First-principles data

| crystal | space group | case | theory | remark | result |
|---|---|---|---|---|---|
| Sn2Ge2Se3Te | No. 6 | +1.5% axial strain in the [010] direction | r²SCAN+rVV10 | - | maximum first-shell bond length around germanium 2.785 Å; average transverse strain -0.619 % |
| Sn2Si3Ge3 | No. 6 | +2% axial strain in the [001] direction | r²SCAN | - | maximum first-shell bond length around germanium 2.666 Å; average transverse strain -0.358 % |
| HfGeO4 | No. 65 | 20 GPa | r²SCAN | - | maximum first-shell bond length around germanium 1.912 Å; ΔV/V0 -6.813 % |
| Si4GeSn3 | No. 25 | 0.5 GPa | r²SCAN | - | maximum first-shell bond length around germanium 2.598 Å; ΔV/V0 -0.728 % |
| Ag2GeS3 | Cc | +0.5% biaxial strain in the (010) plane | HSE | - | maximum first-shell bond length around germanium 2.340 Å; strain perpendicular to the (010) plane -0.365 % |
| SiGeO4 | No. 1 | -0.5% (100) biaxial strain | r²SCAN | - | maximum first-shell bond length around germanium 1.743 Å; strain perpendicular to the (100) plane 0.095 % |
| α-PbO2-type GeO2 | - | - | HSE | - | maximum first-shell bond length around germanium 1.932 Å |
| CdPbGeO4 | No. 26 | +1.6% (100) biaxial strain | r²SCAN | - | maximum first-shell bond length around germanium 2.007 Å; strain perpendicular to the (100) plane -0.981 % |
| BaCu2GeSe4 | I222 | -1.5% biaxial strain in the (001) plane | r²SCAN | - | maximum first-shell bond length around germanium 2.372 Å; strain perpendicular to the (001) plane 1.404 % |
| ε1-Cu3Ge | - | - | r²SCAN | - | maximum first-shell bond length around germanium 2.665 Å |
| Cd4SnGeO8 | No. 12 | +1.5% (010) biaxial strain | HSE | - | maximum first-shell bond length around germanium 2.015 Å; strain perpendicular to the (010) plane -1.645 % |
| orthorhombic Cu2GeSe3 | No. 44 | -1% (001) biaxial strain | r²SCAN | - | maximum first-shell bond length around germanium 2.499 Å; strain perpendicular to the (001) plane 1.247 % |
| Sr2Ru4Ge2AsP | No. 38 | -1% (100) biaxial strain | r²SCAN | - | maximum first-shell bond length around germanium 2.433 Å; strain perpendicular to the (100) plane 0.410 % |
| GeSn4C | No. 8 | 1.5 GPa | r²SCAN | - | maximum first-shell bond length around germanium 1.975 Å; ΔV/V0 -2.294 % |
| Sn2Ge3S2Te3 | Cm | -1% uniaxial strain along [100] | HSE | doubtful: two programs disagree under PBEsol | maximum first-shell bond length around germanium 3.282 Å |
| GeSi3C3Sn | Cm | -0.5% biaxial strain in the (010) plane | r²SCAN | - | maximum first-shell bond length around germanium 2.429 Å; strain perpendicular to the (010) plane 0.217 % |
| Ba2SnGe | No. 38 | +1.5% (001) biaxial strain | r²SCAN | - | maximum first-shell bond length around germanium 2.846 Å; strain perpendicular to the (001) plane -0.998 % |